Calculated properties

1. ScRu3C (space group Pm-3m), (100) surface: r2SCAN meta-GGA surface energy per unit area 2.49 J m⁻²
2. LaRhP (space group I41md), (112) surface: r2SCAN meta-GGA surface energy per unit area 1.11 J m⁻²
3. Ir<sub>2</sub>HfCa (space group Cmcm), (010) face: r2SCAN+rVV10 surface energy per unit area 0.88 J m⁻²
4. Pt5ZnP (space group P4/mmm), (113) surface: r2SCAN meta-GGA surface energy per unit area 1.62 J m⁻²